First-principles data

Formula, System, Functional, Remark, Result
"SiO2(101) (α-cristobalite, single SiOH: 4.9 nm⁻²)", "C atom (in C6H17HfN2S; bonded to 3 H and C; one of 2 alike) of the adsorbed product of the step O-Hf(NEtMe)3* + H2S → O-Hf(NEtMe)2(SH)* + HNEtMe (earlier: Hf(NEtMe)4 binds at O-H and loses NEtMe as HNEtMe), adsorbed at an areal density of 0.61/nm²", r2SCAN ΔSCF on r2SCAN+rVV10 geometries, not checked against measurements; the product may have lower forms, "C 1s photoelectron peak shift on the binding-energy scale, taking C bonded to 3 H and one C in vapor-phase TEMAH as zero -0.41 eV; initial-state effect on the C 1s BE shift relative to the C atom bonded to 3 H and C in Hf(NEtMe)4 vapor 0.20 eV; relaxation part of the C 1s core-level binding-energy shift relative to C with 3 H and C neighbors in isolated gas-phase tetrakis(ethylmethylamino)hafnium -0.61 eV"
a-Al2O3 with OH coverage of 7.2 nm⁻², "C atom (in a molecule with no bond to the surface; bonded to O and Ru; one of 3 alike) of intact adsorbed tricarbonyl(2,3-dimethylbutadiene)ruthenium, adsorbed at an areal density of 0.90/nm²", r2SCAN ΔSCF on r2SCAN+rVV10 geometries, "not checked against measurements; one small patch, and a learned potential made the glass; the surface is metastable, as it has a lower form", core-level C 1s binding-energy shift (relative to C bonded to O and Ru in gaseous Ru(dmbd)(CO)3) -0.17 eV; initial-state part of the C 1s shift (relative to C bonded to O and Ru in gaseous Ru(dmbd)(CO)3) 0.52 eV; final-state (screening) part of the C 1s shift (relative to C bonded to O and Ru in gaseous Ru(dmbd)(CO)3) -0.69 eV
F-terminated m-HfO2(-111) (18.3 F nm⁻²), "C atom (bonded to 2 H, C and Zn; C-C 1.53 Å, C-Zn 1.92 Å) of intact adsorbed ZnEt2, adsorbed at an areal density of 0.76/nm²", HSE06 ΔSCF on r2SCAN+rVV10 geometries, "not checked against measurements; the surface is metastable, as it has a lower form; a bond of the surface opens", "core-level C 1s binding-energy shift relative to C bonded to 2 H, C and Zn in gaseous ZnEt2 -0.42 eV"
pristine tungsten (110) substrate, "C atom (bonded to 3 C, and to W of the surface) of intact adsorbed (2,4-dimethylpentadienyl)(ethylcyclopentadienyl)ruthenium, adsorbed at an areal density of 0.88/nm²", PBEsol ΔSCF on r2SCAN+rVV10 geometries, "not checked against measurements; partly dissociated, with a bond stretched by over 18%", "core-level C 1s binding-energy shift (relative to C bonded to 3 C and Ru in gaseous Ru(EtCp)(dmpd), 1.43, 1.43, 1.51 and 2.15 Å from its heavy neighbours, after adding the adsorbate-free surface's work function) -1.13 eV"